Calculated properties

Compound  System  Method  Remark  Result
clean (0001) surface of ruthenium  (cyclopentadienyl)tris(dimethylamido)hafnium adsorbed on a full inhibitor layer of 3-hexyne (bound by hexyne → C6H9* + ½ H2; 3.2 per nm²), less one molecule per cell,, surface cell area 1.57 nm²  transition-state theory on rev-vdW-DF2//r2SCAN+rVV10  not checked against measurements; with estimated vibrations  log10 of the molecular desorption rate constant in s⁻¹ at 150 °C 12.7
pristine (100) surface of TiN  tetrakis(dimethylamido)zirconium adsorbed on a full inhibitor layer of butanethiol (bound by BuSH → C4H9S* + ½ H2; 5.6 per nm²), surface cell area 1.78 nm²  transition-state theory on optB88-vdW//r2SCAN+rVV10  not checked against measurements; the reference layer relaxed to a lower form; with estimated vibrations  log10 of the molecular desorption rate constant in s⁻¹ at 150 °C 11.4; log10 of the molecular desorption rate constant in s⁻¹ at 250 °C 12.9
amorphous Al2O3 with 7.2 OH per nm²  inhibitor layer of imidazole (bound by imidazole → imidazole*), 1.11 nm² cell, 0.9 molecules per nm²  transition-state theory on rev-vdW-DF2//r2SCAN+rVV10  r2SCAN+rVV10 missed its lab check on layers' densities and losses; one patch of a glass that a learned potential made; the slab has a lower form  log10 of the molecular desorption rate constant in s⁻¹ at 150 °C 1.6; log10 of the molecular desorption rate constant in s⁻¹ at 250 °C 4.6; log10 of the molecular desorption rate constant in s⁻¹ at 350 °C 6.6; log10 of the molecular desorption rate constant in s⁻¹ at 450 °C 8.1
a-SiO2 with a surface OH coverage of 4.1 per nm²  (1,3-cyclohexadiene)(p-cymene)ruthenium adsorbed on a full inhibitor layer of (dimethylamino)trimethylsilane (bound by SiMe3(NMe2) + H* → SiC3H9* + C2H7N; 2.8 per nm²), surface cell area 1.45 nm²  transition-state theory on optB88-vdW//r2SCAN+rVV10  not checked against measurements; one patch of a glass that a learned potential made; the slab has a lower form; with estimated vibrations  log10 of the molecular desorption rate constant in s⁻¹ at 150 °C 8.5; log10 of the molecular desorption rate constant in s⁻¹ at 250 °C 10.5; log10 of the molecular desorption rate constant in s⁻¹ at 350 °C 11.8
OH-terminated 4H-SiC(0001) (one OH per surface Si atom)  butanethiol adsorbed, surface cell area 0.98 nm²  transition-state theory on optB88-vdW//r2SCAN+rVV10  not checked against measurements; on the hexagonally stacked one of this polytype's two terraces  log10 of the molecular desorption rate constant in s⁻¹ at 150 °C 10.8; log10 of the molecular desorption rate constant in s⁻¹ at 250 °C 12.1; log10 of the molecular desorption rate constant in s⁻¹ at 350 °C 12.9
m-HfO2(-111) with surface chlorine in both bridging (6.9 nm⁻²) and terminal (2.3 nm⁻²) positions  (dimethylamino)trimethylsilane adsorbed, surface cell area 1.31 nm²  transition-state theory on r2SCAN+rVV10  not checked against measurements; includes the strain of a crowded layer  log10 of the molecular desorption rate constant in s⁻¹ at 150 °C 12.5
clean (111) surface of copper  dichlorobis(cyclopentadienyl)hafnium adsorbed on a full inhibitor layer of acetic acid (bound by AcOH → C2H3O2* + ½ H2; 6.7 per nm²), surface cell area 1.48 nm²  transition-state theory on optB88-vdW//r2SCAN+rVV10  not checked against measurements; with estimated vibrations  log10 of the molecular desorption rate constant in s⁻¹ at 150 °C 12.3
clean (110) surface of molybdenum  dicarbonyl(methylcyclopentadienyl)(nitrosyl)molybdenum adsorbed on a full inhibitor layer of acetylacetone (enol) (bound by Hacac → C5H7O2* + ½ H2; 3.3 per nm²), less one molecule per cell,, surface cell area 1.54 nm²  transition-state theory on rev-vdW-DF2//r2SCAN+rVV10  not checked against measurements; with estimated vibrations  log10 of the molecular desorption rate constant in s⁻¹ at 150 °C 12.2
bare W(110)  triethylaluminium adsorbed on a full inhibitor layer of (dimethylamino)trimethylsilane (bound by SiMe3(NMe2) → SiC5H14N* + ½ H2; 2.0 per nm²), 1.48 nm² cell  transition-state theory on rev-vdW-DF2//r2SCAN+rVV10  not checked against measurements; with estimated vibrations  log10 of the molecular desorption rate constant in s⁻¹ at 150 °C 12.0
a-TiO2 with a surface OH coverage of 4.1 per nm²  MoCl5 adsorbed on a full inhibitor layer of (dimethylamino)trimethylsilane (bound by SiMe3(NMe2) + H* → SiC3H9* + C2H7N; 3.4 per nm²), surface cell area 1.46 nm²  transition-state theory on optB88-vdW//r2SCAN+rVV10  not checked against measurements; one patch of a glass that a learned potential made; with estimated vibrations  log10 of the molecular desorption rate constant in s⁻¹ at 250 °C 11.1; log10 of the molecular desorption rate constant in s⁻¹ at 400 °C 12.3; log10 of the molecular desorption rate constant in s⁻¹ at 550 °C 13.1
native cobalt oxide, modelled as wurtzite CoO(0001) with 5.7 bridging OH/nm²  bis(ethylcyclopentadienyl)ruthenium adsorbed on a full inhibitor layer of acetic acid (bound by AcOH + OH* → C2H3O2* + H2O; 5.7 per nm²), less one molecule per cell,, surface cell area 1.40 nm²  transition-state theory on rev-vdW-DF2//r2SCAN+rVV10  not checked against measurements; this method nearly closes the oxide's gap; with estimated vibrations  log10 of the molecular desorption rate constant in s⁻¹ at 150 °C 11.8
non-crystalline Si3N4 with 4.3 surface NH2 and 4.3 surface NH per square nanometer  tetrakis(dimethylamido)hafnium adsorbed on a full inhibitor layer of butanoic acid (bound by nPrCOOH + NH2* → C4H7O2* + NH3; 4.3 per nm²), surface cell area 1.16 nm²  transition-state theory on ωB97M-V//r2SCAN+rVV10  not checked against measurements; one patch of a glass that a learned potential made; the slab has a lower form; with estimated vibrations  log10 of the molecular desorption rate constant in s⁻¹ at 150 °C 10.7; log10 of the molecular desorption rate constant in s⁻¹ at 250 °C 12.4
model Ru native oxide: disordered RuO2 overlayer on Ru(0001), 3.8 OH per nm²  tricarbonyl(trimethylenemethane)ruthenium adsorbed on a full inhibitor layer of aniline (bound by aniline + OH* → C6H6N* + H2O; 3.8 per nm²), surface cell area 1.57 nm²  transition-state theory on optB88-vdW//r2SCAN+rVV10  not checked against measurements; its electronic state is in doubt; one patch of a glass that a learned potential made; with estimated vibrations  log10 of the molecular desorption rate constant in s⁻¹ at 150 °C 11.1; log10 of the molecular desorption rate constant in s⁻¹ at 250 °C 12.3
dimerized Si(100)-(2×1) surface saturated with one H atom per dimer atom  (cyclopentadienyl)tris(dimethylamido)hafnium adsorbed, surface cell area 1.18 nm²  transition-state theory on ωB97M-V//r2SCAN+rVV10  not checked against measurements  log10 of the molecular desorption rate constant in s⁻¹ at 150 °C 10.5; log10 of the molecular desorption rate constant in s⁻¹ at 250 °C 12.2
hydroxylated monoclinic ZrO2(-111), with 4.5 bridging OH per nm²  tetrakis(dimethylamido)hafnium adsorbed on a full inhibitor layer of acetic acid (bound by AcOH + OH* → C2H3O2* + H2O; 4.5 per nm²), less one molecule per cell,, 1.33 nm² cell  transition-state theory on ωB97M-V//r2SCAN+rVV10  not checked against measurements; with estimated vibrations  log10 of the molecular desorption rate constant in s⁻¹ at 150 °C 12.2
a-InGaZnO4 with a surface OH coverage of 6.9 per nm²  MoO2Cl2 adsorbed on a full inhibitor layer of butanethiol (bound by BuSH + OH* → C4H9S* + H2O; 5.2 per nm²), surface cell area 1.16 nm²  transition-state theory on HSE06-D3(BJ)//r2SCAN+rVV10  not checked against measurements; one patch of a glass that a learned potential made; the slab has a lower form; with estimated vibrations  log10 of the molecular desorption rate constant in s⁻¹ at 250 °C 12.9
AlN(0001) slab in which three of every four top aluminum atoms carry NH2 and the fourth carries NH3  (cyclopentadienyl)trimethoxohafnium adsorbed, surface cell area 1.00 nm²  transition-state theory on ωB97M-V//r2SCAN+rVV10  not checked against measurements; the polar slab has an unscreened field  log10 of the molecular desorption rate constant in s⁻¹ at 150 °C 11.3
amorphous Ta2O5 with 4.7 OH per nm²  HfCl4 adsorbed on a full inhibitor layer of (dimethylamino)trimethylsilane (bound by SiMe3(NMe2) + H* → SiC3H9* + C2H7N; 3.9 per nm²), 1.27 nm² cell  transition-state theory on r2SCAN+rVV10  not checked against measurements; one patch of a glass that a learned potential made; the slab has a lower form; with estimated vibrations  log10 of the molecular desorption rate constant in s⁻¹ at 150 °C 12.9